DFT results

formula; space group; method; result
Sn2La3I; C2/m, #12; PBE; "density 6.02 g/cm³; energy above competing phases 47 meV/atom; cohesive energy 4.31 eV/atom; states at Fermi level 0.29 per eV per atom"
Li3Ti2O5; Cm; r²SCAN+U; "density 3.67 g/cm³; energy above competing phases 5 meV/atom"